Calculated properties

With HSE06 with independent particles, we obtain for Lu2Ti3O7S2 (P21/m) (wavelength: 420) an absorption coefficient at 420 nm on HSE06's bands of 1.65 per μm and an electronic permittivity by independent particles on HSE06's bands of 4.71.

Calculations on the yttrium nickel germanide YNi2Ge2 (I4/mmm) with r2SCAN+U yield a density of 7.35 g/cm³ and a states at Fermi level of 0.53 per eV per atom.

Calculations on the (1 1 0) face of Ta-Re-Au compound Ta2ReAu2 (I4/mmm) with r2SCAN+rVV10 yield a work function of 4.85 eV.

With r2SCAN, we obtain for the (11-21) face of Sc-Sn compound ScSn2 (P6222) a surface energy of 0.78 J/m².